Computed values

When Mg2Pd2Pt4B in I4/mmm is calculated with r2SCAN, the density of states within about 0.4 eV of the Fermi level is 0.497 states/eV per atom and the energy of mixing from Mg2Pt6B and Mg2Pd6B in the Fm-3m structure is -21.10 meV/atom.

We ran MS-B86bl on the (10-11) surface of Ta3C2 in R-3c (9.0 Å film) and found that its work function is 3.46 eV.